Computed values

Within HSE06 hybrid DFT, a near-interface V_O at the 4H-SiC(1-100)/SiO2 interface (3.2 Å into the amorphous SiO2 from interface 2, at a site bonded to 2 Si) (remark: one site in one model; one charge is only metastable; this method missed its lab check) is found to have a (+1/0) charge transition level above the VBM of 4H-SiC of -0.48 eV, an ε(+1/0) relative to the conduction band minimum of 4H-SiC, measured downward of 3.61 eV, a (+1/0) charge transition level above the VBM of amorphous SiO2 of 1.94 eV and a trap level (+1/0) below EC of a-SiO2 of 5.54 eV.